Calculated properties

## hydrogen interstitial (H_i) in a-In-W-Zn-O with In:W:Zn = 3:1:2, realization no. 6 of the 155-atom cell
HSE06 (relaxed in HSE06) + transition-state theory with r²SCAN prefactors results
remark: a learned potential made the glass; the activation energy is too high, to judge by measurements on In-Ga-Zn oxides
activation energy of the defect's diffusivity (charge +1, 100 to 400 °C): 1.16 eV
log10 of the diffusivity's Arrhenius prefactor in cm²/s (charge +1, 100 to 400 °C): -1.4

## amorphous indium hafnium oxide (In:Hf = 5:1 in atomic ratio) with interstitial hydrogen, mean value over samples
HISS + transition-state theory with r²SCAN prefactors results
remark: a learned potential made the glass; the activation energy is too high, to judge by measurements on In-Ga-Zn oxides
activation energy of the defect's diffusivity (charge +1, 100 to 400 °C): 1.39 eV

## hydrogen interstitial (H_i) in a-In-Ga-Sn-O with In:Ga:Sn = 4:1:1, realization no. 2 of the 155-atom cell
HSE06 (relaxed in HSE06) + transition-state theory with r²SCAN prefactors results
remark: a learned potential made the glass; the activation energy is too high, to judge by measurements on In-Ga-Zn oxides
activation energy of the defect's diffusivity (charge +1, 100 to 400 °C): 1.14 eV
log10 of the diffusivity's Arrhenius prefactor in cm²/s (charge +1, 100 to 400 °C): -2.0